Crystal; Symmetry; Case; Method; Remark; Result
amorphous InGaZnO_x (In/Ga/Zn molar ratio 3/1/1); -; "O atom (neighbours Ga at 1.85 Å (which has 4 O), Ga at 1.87 Å (4 O), In at 2.12 Å (5 O); 2.42 Å from the defect) at an O vacancy (charge +2; the missing O was bonded to 2 In and 1 Ga; nearest metals Ga at 2.1 Å, In at 2.2 Å, In at 2.3 Å, In at 3.2 Å and Zn at 3.3 Å)"; HSE06 ΔSCF on r²SCAN geometries; "not checked against measurements; a learned potential made the glass; includes a lasting rearrangement of the glass; without the cell's charged background, about 0.2 eV higher per unit of positive charge"; core-level O 1s binding-energy shift (relative to its element's mean in the defect-free film) 0.69 eV
bare, unpassivated (110) In0.5Ga0.5As; -; O atom (bonded to Ru, and to As and In of the surface) of intact adsorbed RuO4, areal coverage of 0.69 per square nanometer; r²SCAN ΔSCF on r²SCAN+rVV10 geometries; "not checked against measurements; the alloy is an ordered stand-in; a bond of the surface opens; less sure, as electrons probably drifted into a level that the hole pulls down"; "core-level O 1s binding-energy shift (relative to O bonded to Ru in gaseous RuO4) -3.34 eV; final-state (screening) part of the O 1s shift (relative to O bonded to Ru in gaseous RuO4) -2.37 eV"
amorphous HfO2 on amorphous SiO2; -; "O atom (bonded to 4 Hf at 2.11 to 2.69 Å; 2.5 Å from the defect's centre; 2.7 Å into the amorphous HfO2 from the interface) at interstitial O (charge 0; 1.8 Å into the amorphous HfO2 from the interface) in a stack"; HSE06 ΔSCF; "atoms' shifts narrowly missed their lab check; one small model of the interface; includes a wider rearrangement of the stack; atoms move off their sites"; core-level O 1s binding-energy shift (relative to the same atom without the defect) 0.26 eV
amorphous In-Zn oxide (In:Zn = 1:1); -; "O atom (neighbours Zn at 1.93 Å (which has 4 O), In at 2.03 Å (4 O), Zn at 2.05 Å (5 O), Zn at 2.08 Å (4 O); 2.42 Å from the defect) at an O vacancy (charge +2; the missing O was bonded to 2 In and 2 Zn; nearest metals In at 2.4 Å, In at 2.7 Å, Zn at 2.7 Å, Zn at 2.7 Å and Zn at 2.7 Å)"; LAK ΔSCF on r²SCAN geometries; "not checked against measurements; a learned potential made the glass; without the cell's charged background, about 0.2 eV higher per unit of positive charge"; core-level O 1s binding-energy shift (relative to its element's mean in the defect-free film) 0.70 eV
amorphous ternary oxide containing gallium and zinc in a mole ratio of 5 to 1; -; O atom (neighbours Ga at 1.81 Å (which has 4 O), Ga at 1.88 Å (4 O), Ga at 1.88 Å (5 O)), undefected host, quenched structure no. 5; HSE06 ΔSCF on r²SCAN geometries; "not checked against measurements; a learned potential made the glass"; core-level O 1s binding-energy shift (relative to its element's mean in the defect-free film) 0.18 eV
Hf0.5Zr0.5O2/SiO2/Si(001); -; "O atom (bonded to 1 H at 0.98 Å, 2 Hf at 2.19 to 2.48 Å and 1 Zr at 2.32 Å; bonded to the added H; 2.1 Å into the amorphous Hf0.5Zr0.5O2 from the SiO2/Hf0.5Zr0.5O2 interface nearest the channel's lower face) at interstitial H (charge +1; 1.4 Å into the amorphous Hf0.5Zr0.5O2 from the SiO2/Hf0.5Zr0.5O2 interface nearest the channel's lower face) in a stack"; HSE06 ΔSCF; "atoms' shifts narrowly missed their lab check; one small model of the interface; a final state kept from drawing electrons into an empty level; includes this model's interface dipole"; core-level O 1s binding-energy shift (relative to the mean line inside the amorphous SiO2 on the channel's upper face without the defect) 0.21 eV
amorphous Al2O3 on the (-201) surface of β-Ga2O3; -; "O atom (bonded to 1 H at 0.97 Å and 3 Ga at 1.92 to 2.21 Å; bonded to the added H; 5.8 Å into the β-Ga2O3 from the interface) at an O vacancy with added 2 H (charge +2; 2.4 Å into the β-Ga2O3 from the interface) in a stack"; HSE06 ΔSCF; "atoms' shifts narrowly missed their lab check; one small model of the interface; the glass has partly ordered"; core-level O 1s binding-energy shift (relative to the same atom without the defect) 2.86 eV
beta-gallium oxide; -; Ge_Ga-Zn_Ga associate, charge 0, on the Ga site with 4 O at 1.84 to 1.87 Å, atom: O with 1 Ge at 1.74 Å, 1 Ga at 1.94 Å and 1 Zn at 1.97 Å, 1.7 Å from the defect; PBEsol ΔSCF on r²SCAN geometries; such values missed their lab check; "core-level O 1s binding-energy shift (relative to the same site in the perfect crystal) 0.15 eV; core-level O 1s binding-energy shift (relative to the mean over O's sites in the perfect crystal) 0.26 eV"
amorphous ternary oxide containing gallium and zinc in a mole ratio of 1 to 5; -; "O atom (neighbours Ga at 1.87 Å (which has 4 O), Zn at 1.91 Å (4 O), Zn at 2.02 Å (5 O); 2.56 Å from the defect) at an O vacancy with one H 2.5 Å away (charge -1; as H on metal; the missing O was bonded to 1 Ga and 3 Zn; the metals nearest to the vacant site are Ga at 1.6 Å, Zn at 1.6 Å, Zn at 1.7 Å, Zn at 2.5 Å and Ga at 3.2 Å)"; LAK ΔSCF on r²SCAN geometries; "not checked against measurements; a learned potential made the glass; metals trap two of the electrons, and in HSE06 such forms are almost never as stable as charge +1; without the cell's charged background, about 0.2 eV higher per unit of positive charge"; core-level O 1s binding-energy shift (relative to its element's mean in the defect-free film) -1.17 eV
SiO2 with an underlying Si3N4 layer; -; "O atom (bonded to 2 Si at 1.64 to 1.65 Å with an angle of 115°; 4.7 Å from the defect's centre; 1.4 Å into the amorphous SiO2 from the interface) at an O vacancy (charge 0; 5.2 Å into the amorphous SiO2 from the interface) in a stack"; PBEsol ΔSCF on HSE06 geometries; "atoms' shifts narrowly missed their lab check; one small model of the interface"; "core-level O 1s binding-energy shift (relative to the mean line inside the amorphous SiO2 without the defect) -0.28 eV; initial-state part of the O 1s shift (relative to the mean line inside the amorphous SiO2 without the defect) 0.23 eV; final-state (screening) part of the O 1s shift (relative to the mean line inside the amorphous SiO2 without the defect) -0.51 eV"
F-terminated amorphous HfO2 (6.7 F nm⁻²); -; "O atom (bonded to H and C, and to Hf of the surface; donating an H bond to O) of intact adsorbed acetylacetone (enol), areal coverage of 0.84 per square nanometer"; r²SCAN ΔSCF on r²SCAN+rVV10 geometries; "not checked against measurements; one small patch, and a learned potential made the glass; the surface is metastable, as it has a lower form"; "core-level O 1s binding-energy shift (relative to O bonded to H and C in gaseous Hacac) 1.22 eV; initial-state part of the O 1s shift (relative to O bonded to H and C in gaseous Hacac) 2.44 eV; final-state (screening) part of the O 1s shift (relative to O bonded to H and C in gaseous Hacac) -1.22 eV"
amorphous Ga-Zn oxide (Ga:Zn = 1:2); -; O atom (of those within 4 Å) whose 1s level changes most at an O vacancy (charge +2); HSE06 ΔSCF on r²SCAN geometries; "not checked against measurements; a learned potential made the glass; without the cell's charged background, about 0.2 eV higher per unit of positive charge; most sites include a lasting rearrangement of the glass"; core-level O 1s binding-energy shift (relative to its element's mean in the defect-free film, mean over the 10 sites where it's bonded to 1 Ga and 3 Zn) 0.30 eV
pristine Cu(111); -; "O atom (in CO; bonded to C) of the adsorbed product of the step CoCp(CO)2 → Co(C5H5)(CO)* + CO*, areal coverage of 1.14 per square nanometer"; r²SCAN ΔSCF on r²SCAN+rVV10 geometries; "not checked against measurements; not fully relaxed in its magnetic state; the product may have lower forms"; "core-level O 1s binding-energy shift (relative to O bonded to C in gaseous CoCp(CO)2, after adding the adsorbate-free surface's work function) -2.77 eV; initial-state part of the O 1s shift (relative to O bonded to C in gaseous CoCp(CO)2, after adding the adsorbate-free surface's work function) 0.65 eV; final-state (screening) part of the O 1s shift (relative to O bonded to C in gaseous CoCp(CO)2, after adding the adsorbate-free surface's work function) -3.42 eV"
bare, unpassivated (100) MgO; -; "O atom (bonded to C and Ti, and to Mg of the surface; one of 4 alike) of intact adsorbed Ti(OiPr)4, areal coverage of 0.57 per square nanometer"; PBEsol ΔSCF on r²SCAN+rVV10 geometries; not checked against measurements; core-level O 1s binding-energy shift (relative to O bonded to C and Ti in gaseous Ti(OiPr)4) -0.87 eV
HfO2 on Ge(001); -; "O atom (bonded to 3 Hf at 2.06 to 2.19 Å; 3.7 Å from the defect's centre; 1.9 Å into the amorphous HfO2 from the interface) at a Ge dangling bond (backed by three Ge) (charge 0; spin moment 1 μB; 0.4 Å into the Ge from the interface) in a stack"; HSE06 ΔSCF; "atoms' shifts narrowly missed their lab check; one small model of the interface; the mean of any spin-split line; includes a wider rearrangement of the stack"; core-level O 1s binding-energy shift (relative to the mean line inside the amorphous HfO2 without the defect) -0.65 eV
SiO2/Si(111) interface; -; "O atom (bonded to 2 Si at 1.62 to 1.64 Å with an angle of 154°; 1.9 Å from the defect's centre; 1.0 Å into the amorphous SiO2 from the interface) at a Si vacancy (charge 0; 0.9 Å into the Si from the interface) in a stack"; r²SCAN ΔSCF on HSE06 geometries; "atoms' shifts narrowly missed their lab check; one small model of the interface"; core-level O 1s binding-energy shift (relative to the same atom without the defect) 0.13 eV
amorphous InGaZnO_x (In/Ga/Zn molar ratio 1/3/6); -; O atom (of those within 4 Å) whose 1s level changes most at an O vacancy holding two H (charge 0); r²SCAN ΔSCF; "not checked against measurements; a learned potential made the glass; some sites include a lasting rearrangement of the glass"; "core-level O 1s binding-energy shift (relative to its element's mean in the defect-free film, mean over 8 sites) 0.13 eV; core-level O 1s binding-energy shift (relative to its element's mean in the defect-free film, lowest of 8 sites) -0.58 eV; core-level O 1s binding-energy shift (relative to its element's mean in the defect-free film, highest of 8 sites) 0.64 eV; scatter (1σ) of the core-level O 1s binding-energy shift (over 8 sites) 0.42 eV"
surface-hydroxylated anatase TiO2(001) (4.7 OH_t/nm²); -; "O atom (in C11H19O2Ti; bonded to H and Ti, and to Ti of the surface) of the adsorbed product of the step O-Ti(C5Me5)(OMe)2* + H2O → O-Ti(C5Me5)(OH)(OMe)* + MeOH (earlier: Ti(C5Me5)(OMe)3 binds at O-H and loses OMe as MeOH), areal coverage of 0.78 per square nanometer"; PBEsol ΔSCF on r²SCAN+rVV10 geometries; "not checked against measurements; the real surface's full reconstruction is left out; the product may have lower forms"; core-level O 1s binding-energy shift (relative to O bonded to 2 H in gaseous H2O) -2.41 eV
amorphous Ga-Zn oxide (Ga:Zn = 1:1); -; "O atom (neighbours Ga at 1.88 Å (which has 4 O), Ga at 1.91 Å (4 O), Zn at 1.91 Å (3 O); 2.35 Å from the defect) at an O vacancy (charge +2; the missing O was bonded to 1 Ga and 3 Zn; nearest metals Ga at 2.1 Å, Zn at 2.2 Å, Zn at 2.3 Å, Zn at 2.4 Å and Zn at 3.7 Å)"; r²SCAN ΔSCF; "not checked against measurements; a learned potential made the glass; without the cell's charged background, about 0.2 eV higher per unit of positive charge"; core-level O 1s binding-energy shift (relative to its element's mean in the defect-free film) 0.75 eV
all-amorphous ZrO2-on-Al2O3 stack; -; "O atom (bonded to 4 Zr at 2.08 to 2.36 Å; 2.3 Å from the defect's centre; 5.9 Å into the amorphous ZrO2 from the interface) at an O vacancy (charge 0; 5.6 Å into the amorphous ZrO2 from the interface) in a stack"; PBEsol ΔSCF on HSE06 geometries; "atoms' shifts narrowly missed their lab check; one small model of the interface"; "core-level O 1s binding-energy shift (relative to the same atom without the defect) 0.08 eV; initial-state part of the O 1s shift (relative to the same atom without the defect) 0.21 eV; final-state (screening) part of the O 1s shift (relative to the same atom without the defect) -0.13 eV"
hydroxylated α-Al2O3(0001), with 15.3 bridging OH per nm²; -; "O atom (in Cl2OV; bonded to V; accepting an H bond from O) of the adsorbed product of the step O-H* + VOCl3 → O-VOCl2* + HCl, coverage 0.73 per nm²"; r²SCAN ΔSCF on r²SCAN+rVV10 geometries; "not checked against measurements; the product may have lower forms; less sure, as electrons probably drifted into a level that the hole pulls down"; "core-level O 1s binding-energy shift (relative to O bonded to V in gaseous VOCl3) -3.51 eV; final-state (screening) part of the O 1s shift (relative to O bonded to V in gaseous VOCl3) -1.24 eV"
zinc-blende GaAs; F-43m; O on As's site next to Zn on Ga's site, charge 0, atom: O with 3 Ga at 2.02 Å, part of the defect; r²SCAN ΔSCF; "such values missed their lab check; one k-point can split like atoms by about 0.3 eV"; "core-level O 1s binding-energy shift (relative to O on As's site at charge +1) -0.18 eV; initial-state part of the O 1s shift (relative to O on As's site at charge +1) -0.21 eV; final-state (screening) part of the O 1s shift (relative to O on As's site at charge +1) 0.03 eV"
amorphous ternary oxide containing indium and gallium in a mole ratio of 2 to 1; -; O atom (neighbours In at 2.17 Å (which has 5 O), In at 2.18 Å (6 O), In at 2.18 Å (5 O), In at 2.29 Å (6 O)), undefected host, quenched structure no. 7; r²SCAN ΔSCF; "not checked against measurements; a learned potential made the glass"; core-level O 1s binding-energy shift (relative to its element's mean in the defect-free film) 0.25 eV
amorphous ternary oxide containing indium and zinc in a mole ratio of 1 to 5; -; "O atom (neighbours Zn at 1.96 Å (which has 4 O), Zn at 2.01 Å (4 O), Zn at 2.04 Å (4 O), In at 2.17 Å (3 O); 2.91 Å from the defect) at an O vacancy (charge 0; the missing O was bonded to 2 In and 2 Zn; nearest metals In at 1.7 Å, Zn at 1.9 Å, Zn at 2.1 Å, In at 2.9 Å and Zn at 3.2 Å)"; HSE06 ΔSCF on r²SCAN geometries; "not checked against measurements; a learned potential made the glass; it may ionize in a larger cell"; core-level O 1s binding-energy shift (relative to its element's mean in the defect-free film) -0.44 eV
monoclinic ZrO2; P21/c; Sr on Zr's site next to Ti on Zr's site, charge -2, atom: O with 1 Ti at 1.78 Å, 1 Zr at 2.15 Å and 1 Sr at 2.38 Å, 1.8 Å from the defect; r²SCAN ΔSCF; such values missed their lab check; "core-level O 1s binding-energy shift (relative to the same site in the perfect crystal) -0.39 eV; core-level O 1s binding-energy shift (relative to the mean over O's sites in the perfect crystal) -0.62 eV; initial-state part of the O 1s shift (relative to the same site in the perfect crystal) -0.21 eV; final-state (screening) part of the O 1s shift (relative to the same site in the perfect crystal) -0.18 eV"
amorphous ternary oxide containing indium and zinc in a mole ratio of 1 to 2; -; "O atom (neighbours Zn at 1.88 Å (which has 3 O), Zn at 1.99 Å (4 O), Zn at 2.14 Å (4 O), In at 2.20 Å (6 O); 3.05 Å from the defect) at an O vacancy (charge +2; the missing O was bonded to 4 Zn; nearest metals Zn at 2.0 Å, Zn at 2.1 Å, Zn at 2.3 Å, Zn at 2.5 Å and Zn at 3.5 Å)"; HSE06 ΔSCF on r²SCAN geometries; "not checked against measurements; a learned potential made the glass; includes a lasting rearrangement of the glass; without the cell's charged background, about 0.2 eV higher per unit of positive charge"; core-level O 1s binding-energy shift (relative to its element's mean in the defect-free film) 0.39 eV
HfZrO4 (HZO); Pc; F_O-La_Zr associate, polar orthorhombic phase, Hf and Zr in alternate (001) planes, charge 0, on the O site with 2 Zr at 2.04 to 2.16 Å and 1 Hf at 2.13 Å, atom: O with 2 Hf at 2.11 to 2.23 Å, 1 Zr at 2.17 Å and 1 La at 2.39 Å, 2.4 Å from the defect; r²SCAN ΔSCF; such values missed their lab check; "core-level O 1s binding-energy shift (relative to the same site in the perfect crystal) -0.31 eV; core-level O 1s binding-energy shift (relative to the mean over O's sites in the perfect crystal) -0.09 eV; initial-state part of the O 1s shift (relative to the same site in the perfect crystal) -0.29 eV; final-state (screening) part of the O 1s shift (relative to the same site in the perfect crystal) -0.02 eV"
α-quartz GeO2; P3121; Hf on Ge's site, charge 0, atom: O with 1 Ge at 1.73 Å and 1 Hf at 1.94 Å, 1.9 Å from the defect; r²SCAN ΔSCF; such values missed their lab check; "core-level O 1s binding-energy shift (relative to the perfect crystal) -0.68 eV; initial-state part of the O 1s shift (relative to the perfect crystal) -0.59 eV; final-state (screening) part of the O 1s shift (relative to the perfect crystal) -0.09 eV"
amorphous In-Ga oxide (In:Ga = 1:5); -; hydroxyl's O at interstitial H (charge +1); r²SCAN ΔSCF; "a learned potential made the glass; without the cell's charged background, about 0.2 eV higher per unit of positive charge; some sites include a lasting rearrangement of the glass"; core-level O 1s binding-energy shift (relative to its element's mean in the defect-free film, mean over the 4 sites where it's bonded to 1 In and 2 Ga) 1.41 eV
all-amorphous HfO2-on-InGaZnO4 stack; -; "O atom (bonded to 3 Ga at 1.87 to 1.92 Å; 3.0 Å from the defect's centre; 4.6 Å into the amorphous InGaZnO4 from the other interface) at an O vacancy (charge +2; 6.5 Å into the amorphous InGaZnO4 from the interface) in a stack"; HSE06 ΔSCF; "atoms' shifts narrowly missed their lab check; one small model of the interface"; core-level O 1s binding-energy shift (relative to the mean line inside the amorphous InGaZnO4 without the defect) 1.38 eV
relaxed-Si0.25Ge0.75(001)/SiO2 heterostructure; -; "O atom (bonded to 2 Si at 1.61 to 1.63 Å with an angle of 136°; 3.4 Å from the defect's centre; 1.6 Å into the amorphous SiO2 from the interface) at a Ge dangling bond (backed by two Ge and one Si) (charge 0; spin moment 1 μB; 0.5 Å into the Si0.25Ge0.75 from the interface) in a stack"; HSE06 ΔSCF; "atoms' shifts narrowly missed their lab check; one small model of the interface; the alloy is an ordered stand-in; the mean of any spin-split line"; core-level O 1s binding-energy shift (relative to the mean line inside the amorphous SiO2 without the defect) -0.83 eV
amorphous InGaZnO_x (In/Ga/Zn molar ratio 1/4/1); -; "O atom (of a hydroxyl; neighbours Ga at 1.91 Å (which has 5 O), In at 2.22 Å (5 O), Ga at 2.30 Å (5 O); H at 1.022 Å; 1.02 Å from the defect) at interstitial H (charge +1; as a hydroxyl; nearest metals Ga at 2.3 Å, In at 2.5 Å, In at 2.5 Å, Ga at 2.6 Å and Ga at 2.8 Å)"; HSE06 ΔSCF on r²SCAN geometries; "a learned potential made the glass; without the cell's charged background, about 0.2 eV higher per unit of positive charge"; core-level O 1s binding-energy shift (relative to its element's mean in the defect-free film) 1.30 eV